Computed values

Q: What does PBE+D3(BJ) give for CdI2-type Se2Sn?
A: The elastic modulus C44 is 10.79 GPa.

Q: What does PET-OMat-S (machine-learned potential) give for HfN5Zr4 (#166)?
A: The elastic modulus C44 is 159.4 GPa.

Task: estimate the PBEsol+D3(BJ) result for rhombohedral In2O3.
Answer: elastic modulus C44 58.90 GPa, Poisson's ratio ν_H in the Hill approximation 0.331, longitudinal acoustic velocity (polycrystalline average) 5.792 km/s, transverse wave speed c_T in a polycrystalline solid 2.908 km/s and Θ_D (elastic) 414.9 K

Q: What does PET-OMAD-S (machine-learned potential) give for AlN4ScY2 (#160)?
A: The elastic modulus C44 is 118.7 GPa, the Poisson's ratio ν_H in the Hill approximation is 0.244, the longitudinal acoustic velocity (polycrystalline average) is 7.993 km/s, the transverse wave speed c_T in a polycrystalline solid is 4.652 km/s and the Θ_D (elastic) is 671.6 K.

Task: estimate the MACE-MPA-0 (machine-learned potential) result for Ge7Si5 (#146).
Answer: elastic modulus C44 41.08 GPa, Poisson's ratio ν_H in the Hill approximation 0.257 and empirically estimated Vickers hardness 7.049 GPa

Task: estimate the MACE-MPA-0 (machine-learned potential) result for Al3BiO6 (#146).
Answer: elastic modulus C44 70.43 GPa, highest phonon frequency at q = 0 for the cell used in the calculation 724.3 cm^-1, Poisson's ratio ν_H in the Hill approximation 0.290, longitudinal acoustic velocity (polycrystalline average) 6.740 km/s, transverse wave speed c_T in a polycrystalline solid 3.667 km/s and Θ_D (elastic) 559.5 K

Task: estimate the r²SCAN+D3(BJ)-ATM result for MgN2Si (#156).
Answer: elastic modulus C44 64.68 GPa

Task: estimate the MACE-MPA-0 (machine-learned potential) result for AsIn3P2 (#164).
Answer: elastic modulus C44 37.83 GPa and Poisson's ratio ν_H in the Hill approximation 0.310

Q: What does PBEsol give for corundum-type In2S3?
A: The elastic modulus C44 is 20.34 GPa, the Poisson's ratio ν_H in the Hill approximation is 0.358, the longitudinal acoustic velocity (polycrystalline average) is 4.805 km/s, the transverse wave speed c_T in a polycrystalline solid is 2.262 km/s and the Θ_D (elastic) is 270.7 K.

Task: estimate the PET-OMat-S+D3(BJ) (machine-learned potential) result for Cd2Hg3Te5 (R3m).
Answer: elastic modulus C44 10.76 GPa

Task: estimate the MACE-MPA-0 (machine-learned potential) result for LiNaNbO6Ta (#146).
Answer: elastic modulus C44 47.60 GPa, highest phonon frequency at q = 0 for the cell used in the calculation 896.0 cm^-1, energy of mixing ΔE_mix (reference states: NaLiNb2O6 and NaLiTa2O6, both in space group R3) -0.749 meV atom⁻¹, Poisson's ratio ν_H in the Hill approximation 0.259, longitudinal acoustic velocity (polycrystalline average) 5.561 km/s and transverse wave speed c_T in a polycrystalline solid 3.173 km/s

Task: estimate the SevenNet-l3i5 (machine-learned potential) result for Al2CO (#160).
Answer: elastic modulus C44 60.57 GPa, Poisson's ratio ν_H in the Hill approximation 0.318, longitudinal acoustic velocity (polycrystalline average) 8.919 km/s, transverse wave speed c_T in a polycrystalline solid 4.610 km/s and Θ_D (elastic) 675.9 K

Q: What does MACE-MPA-0 (machine-learned potential) give for Ag2In3 (#164)?
A: The elastic modulus C44 is 8.75 GPa.

Q: What does PET-MAD-S 1.6 (machine-learned potential) give for AuGaTe2 (P3m1)?
A: The elastic modulus C44 is 10.15 GPa.

Task: estimate the PET-OMat-S+D3(BJ) (machine-learned potential) result for Be3S2Te2Zn (#160).
Answer: elastic modulus C44 37.95 GPa, Poisson's ratio ν_H in the Hill approximation 0.253, longitudinal acoustic velocity (polycrystalline average) 5.361 km/s, transverse wave speed c_T in a polycrystalline solid 3.084 km/s and Θ_D (elastic) 381.1 K

Task: estimate the PET-OMAD-S (machine-learned potential) result for CdMgTe3Zn (#186).
Answer: elastic modulus C44 12.51 GPa, Poisson's ratio ν_H in the Hill approximation 0.337, longitudinal acoustic velocity (polycrystalline average) 3.420 km/s, transverse wave speed c_T in a polycrystalline solid 1.696 km/s and Θ_D (elastic) 178.8 K

Q: What does PET-OMAD-S (machine-learned potential) give for C2HfSi (#156)?
A: The elastic modulus C44 is 22.49 GPa and the Poisson's ratio ν_H in the Hill approximation is 0.349.

Task: estimate the PET-OMat-S (machine-learned potential) result for W3MoB8 (P3m1).
Answer: elastic modulus C44 212.2 GPa and Poisson's ratio ν_H in the Hill approximation 0.226

Task: estimate the PET-OMAD-S (machine-learned potential) result for Cd4ZnTe5 (R3m).
Answer: elastic modulus C44 13.29 GPa, Poisson's ratio ν_H in the Hill approximation 0.335, longitudinal acoustic velocity (polycrystalline average) 3.249 km/s, transverse wave speed c_T in a polycrystalline solid 1.618 km/s and Θ_D (elastic) 168.5 K

Task: estimate the PET-OMAD-S (machine-learned potential) result for In8PN3As4 (R3m).
Answer: elastic modulus C44 20.44 GPa, highest phonon frequency at q = 0 for the cell used in the calculation 454.7 cm^-1, energy of mixing ΔE_mix (reference states: In2PAs and In2NAs, both in space group R3m) 14.87 meV atom⁻¹, Poisson's ratio ν_H in the Hill approximation 0.343, empirically estimated Vickers hardness 3.686 GPa and longitudinal acoustic velocity (polycrystalline average) 4.153 km/s

Task: estimate the rigid-ion Morse (force field) result for CoNiO6TiZr (#146).
Answer: elastic modulus C44 49.98 GPa, highest phonon frequency at q = 0 for the cell used in the calculation 793.0 cm^-1, energy of mixing ΔE_mix (reference states: CoNiTi2O6 and CoNiZr2O6, both in space group R3) 2.561 meV atom⁻¹, Poisson's ratio ν_H in the Hill approximation 0.308, longitudinal acoustic velocity (polycrystalline average) 6.842 km/s and transverse wave speed c_T in a polycrystalline solid 3.606 km/s

Task: estimate the PET-OMAD-S (machine-learned potential) result for Au2In3Sn (#160).
Answer: elastic modulus C44 12.51 GPa

Task: estimate the MACE-MPA-0 (machine-learned potential) result for NaLiTa2O6 (R3).
Answer: elastic modulus C44 65.36 GPa, highest phonon frequency at q = 0 for the cell used in the calculation 916.8 cm^-1, Poisson's ratio ν_H in the Hill approximation 0.222, longitudinal acoustic velocity (polycrystalline average) 5.347 km/s, transverse wave speed c_T in a polycrystalline solid 3.197 km/s and Θ_D (elastic) 463.8 K

Task: estimate the SevenNet-0 (machine-learned potential) result for LaScBiAlO6 (R3).
Answer: elastic modulus C44 30.89 GPa, highest phonon frequency at q = 0 for the cell used in the calculation 581.0 cm^-1, Poisson's ratio ν_H in the Hill approximation 0.339, longitudinal acoustic velocity (polycrystalline average) 5.350 km/s, transverse wave speed c_T in a polycrystalline solid 2.639 km/s and Θ_D (elastic) 371.4 K

Q: What does LDA give for GaAlP2 (P-4m2)?
A: The elastic modulus C44 is 66.82 GPa, the Poisson's ratio ν_H in the Hill approximation is 0.254, the longitudinal acoustic velocity (polycrystalline average) is 6.934 km/s, the transverse wave speed c_T in a polycrystalline solid is 3.980 km/s and the Θ_D (elastic) is 485.9 K.

Q: What does PET-OMat-S (machine-learned potential) give for In2PSb (#156)?
A: The elastic modulus C44 is 16.29 GPa, the Poisson's ratio ν_H in the Hill approximation is 0.301, the empirically estimated Vickers hardness is 3.052 GPa, the longitudinal acoustic velocity (polycrystalline average) is 3.750 km/s, the transverse wave speed c_T in a polycrystalline solid is 1.999 km/s and the Θ_D (elastic) is 210.8 K.

Q: What does optB88-vdW give for AsS3SbY4 (#187) (remark: doubtful: differences from other cells or methods may come from unequal k-meshes, smearings or other settings)?
A: The elastic modulus C44 is 34.68 GPa, the Poisson's ratio ν_H in the Hill approximation is 0.283, the longitudinal acoustic velocity (polycrystalline average) is 4.905 km/s, the transverse wave speed c_T in a polycrystalline solid is 2.698 km/s and the Θ_D (elastic) is 301.0 K.

Task: estimate the PBEsol result for LuReNiAl (F-43m).
Answer: elastic modulus C44 57.25 GPa, Poisson's ratio ν_H in the Hill approximation 0.361, longitudinal acoustic velocity (polycrystalline average) 4.234 km/s, transverse wave speed c_T in a polycrystalline solid 1.974 km/s and Θ_D (elastic) 265.9 K

Task: estimate the PET-OMat-S (machine-learned potential) result for BaLi4N2 (#141).
Answer: elastic modulus C44 3.53 GPa

Q: What does MACE-MPA-0 (machine-learned potential) give for AsGa5Sb4 (#82)?
A: The elastic modulus C44 is 36.69 GPa.

Task: estimate the MACE-MPA-0 (machine-learned potential) result for Co4TiW (#187).
Answer: elastic modulus C44 56.62 GPa

Q: What does PBEsol give for Ge2Mg3O8Zn (#164)?
A: The elastic modulus C44 is 54.37 GPa, the highest phonon frequency at q = 0 for the cell used in the calculation is 777.4 cm^-1, the Poisson's ratio ν_H in the Hill approximation is 0.326, the longitudinal acoustic velocity (polycrystalline average) is 6.456 km/s, the transverse wave speed c_T in a polycrystalline solid is 3.283 km/s and the Θ_D (elastic) is 492.4 K.